Compound; Symmetry; System; Theory; Remark; Volume [Å³ per atom]
Cs2Cu2Cd2Se3S; Cm, no. 8; uniaxial strain ∥ [100]: +2.25%; r2SCAN meta-GGA; -; 29.6
Al2NP; R3m, no. 160; at 2 GPa; TM; -; 14.6
Zr4PtCu; I422, no. 97; -; MACE-MPA-0 (machine-learned potential); -; 20.1
Zr2CrMnCo2; Cmcm, no. 63; biaxial ε_∥ = -3%, (100) plane; r2SCAN meta-GGA; doubtful: it relaxed to a cell whose proportions differ from the given one's by over 8%; 14.6
TaW4Ru4; I4/mmm, no. 139; -; SevenNet-0 (machine-learned potential); -; 15.4
ZnPbTi4N2; P-6m2, no. 187; -; DFT (PBEsol); -; 13.8
CoNiCu4Al4; Cm, no. 8; uniaxial strain ∥ [001]: -0.5%; PET-OMat-S (machine-learned potential); -; 13.2
Ag2SnSe2Te; Cmc21, no. 36; -; r2SCAN meta-GGA; -; 29.7
Cu6GaSb; Pmm2, no. 25; at 10 GPa; DFT-LDA; -; 12.1
NbSi7C3Ge5; R3m; -; r2SCAN meta-GGA; -; 17.3
Ga2AlB3N6; P-62m, no. 189; -; PET-OMat-S+D3(BJ) (machine-learned potential); -; 12.8
Zr3In2Ga; P4/mmm, no. 123; uniaxial strain ∥ [100]: -2.25%; HSE06 hybrid DFT; -; 20.5